First-principles data

A15 V3Ni, niobium atom occupying a vanadium lattice site (Nb_{V}), 1 of 24 replaced
functional: r²SCAN
substitutional energy: 0.40 eV